DFT results

CdSnS (space group P2_1/m) / r²SCAN / density of states within about 0.2 eV of the Fermi level: 0.251 states/eV per atom
SnReS4 (space group C2/m), on the lattice of SnReSe4 / PBEsol / net moment: 0.21 μB/atom
FeIr2Al4 (space group P4_2/mmc) / HSE06 / density of states within about 0.4 eV of the Fermi level: 0.168 states/eV per atom
Co7Ir (space group P4/mmm) / HSE12 (remark: doubtful: the cell isn't fully relaxed) / calculated band gap: 0.00 eV